1. MgSc2Se4 [I-42m]: r²SCAN+D3(BJ)-ATM hole conductivity effective mass (directional harmonic mean) 1.708 m_e
2. Ag2HfBr5Cl [Cm]: rVV10 (remark: doubtful) hole conductivity effective mass (directional harmonic mean) 1.475 m_e
3. Ga$_3$AlAsSbP$_2$ [Pmm2, #25]: AM05 (remark: doubtful) hole conductivity effective mass (directional harmonic mean) 0.302 m_e
4. Ga$_2$Al$_2$BN$_5$ [Imm2, #44]: DFT (PBEsol) hole conductivity effective mass (directional harmonic mean) 0.637 m_e, shear modulus (VRH average) 123.4 GPa, Hill-averaged Young's modulus 311.4 GPa, Poisson's ratio (Hill) 0.262, H$_V$ (empirical estimate) 18.63 GPa
5. Fr$_2$NaScBr$_2$Cl$_4$ [I4/mmm, #139]: TASK hole conductivity effective mass (directional harmonic mean) 1.743 m_e
6. Rb$_2$HgTe [Fm$\bar{3}$m, #225]: LMBJ hole conductivity effective mass (directional harmonic mean) 0.921 m_e
7. NaSeO$_4$ [P$\bar{1}$, #2]: HSE06 hybrid DFT (remark: doubtful) hole conductivity effective mass (directional harmonic mean) 8.361 m_e
8. ZrSe2I2 [C2/m]: r²SCAN+D3(BJ) hole conductivity effective mass (directional harmonic mean) 1.547 m_e
9. Cu$_2$MgGeTe$_4$ [I$\bar{4}$2m, #121]: r2SCAN meta-GGA hole conductivity effective mass (directional harmonic mean) 0.159 m_e
10. PbHg2ZnS4 [Pmm2]: r2SCAN meta-GGA (remark: doubtful) hole conductivity effective mass (directional harmonic mean) 0.708 m_e
11. ordered WS$_{1.2}$Se$_{0.8}$ [Cm, #8]: r²SCAN+D3(BJ) hole conductivity effective mass (directional harmonic mean) 0.723 m_e
12. Fr$_2$KInH$_2$F$_4$ [I4/mmm, #139]: HSE06 hybrid DFT (remark: doubtful) hole conductivity effective mass (directional harmonic mean) 4.618 m_e